DFT results

compound	space group	functional	formation energy per atom [eV/atom]
ScY<sub>2</sub>LaO<sub>6</sub>	#2	DFT (PBE)	-3.51